Calculated properties

Q: What does r2SCAN+rVV10 give for a slab model of the orthorhombic Pca21 Hf₀.₅Zr₀.₅O₂ (101) surface (free-standing, 8 cation layers) (2 H₂O adsorbed for every 37 Å² of each face, alternately stacked Hf and Zr planes, polar direction parallel to c) (remark: not checked against measurements; includes the effect of the field from its faces' net charge; it may have no barrier to the lower form; only metastable)?
A: The relative energy (vs. this slab's lowest-energy structure found) is 110 meV per cation.